Simulation summary

With r2SCAN+rVV10 shifted to the HSE06 gap, we obtain for Ca5In2As6 [Pbam, No. 55] a n (E ∥ a, λ = 589 nm) of 3.56, an index of refraction along b at a wavelength of 589 nm of 3.92 and a refractive index along the c axis at 589 nm of 3.57.
Calculations on Tl2CuPSe4 [I-4, No. 82] with r2SCAN+rVV10 shifted to the HSE06 gap yield a n_o(589 nm) of 3.81 and a refractive index along the c axis at 589 nm of 3.47.
Calculations on NaTlB2Br8 [R-3, No. 148] with r2SCAN shifted to the HSE06 gap with spin–orbit coupling yield a n_o(589 nm) of 1.97 and a refractive index along the c axis at 589 nm of 1.95.
With r2SCAN+rVV10 shifted to the HSE06 gap, we obtain for C4H12Cl4FeN [Pma2, No. 28] a n (E ∥ a, λ = 589 nm) of 1.69, an index of refraction along b at a wavelength of 589 nm of 1.66 and a refractive index along the c axis at 589 nm of 1.68.
Calculations on BaAu2P4 [Fddd, No. 70] with r2SCAN shifted to the HSE06 gap yield a n (E ∥ a, λ = 589 nm) of 4.37, an index of refraction along b at a wavelength of 589 nm of 4.58 and a refractive index along the c axis at 589 nm of 3.65.
With r2SCAN shifted to the HSE06 gap, we obtain for CsTh2(PO4)3 [C2/c, No. 15] a principal refractive index at 589 nm (axis inclined 29° to c) of 1.73, an index of refraction along b at a wavelength of 589 nm of 1.76 and a refractive index at 589 nm in a direction 42° from the a axis of 1.77.
Calculations on In2SiSeS2 [P-1] with r2SCAN+rVV10 shifted to the HSE06 gap yield a refractive index at 589 nm in a direction 38° from the a axis of 3.26, a principal refractive index at 589 nm (axis inclined 26° to c) of 3.72 and a refractive index at 589 nm in a direction 50° from the b axis of 4.14.
Calculations on Na2GaAlS4 [I-4, No. 82] with r2SCAN shifted to the HSE06 gap yield a n_o(589 nm) of 2.12 and a refractive index along the c axis at 589 nm of 2.09.